compound & symmetry & case & functional & distance of its best site from the core's centre (charge +1) [Å] & excess Voronoi volume of its best site in the clean core (charge +1) [%] \\
\hline
SiC & P6$_3$mc, no. 186 & Si_i at the Si core of the Frank partial (vacancy type), 4H, 1/4[0001] Burgers vector, ⟨11-20⟩ line, (0001) fault, lowest core configuration found, one defect per 12.3 Å of dislocation line & DFT (r2SCAN) & 0.7 & 8.9 \\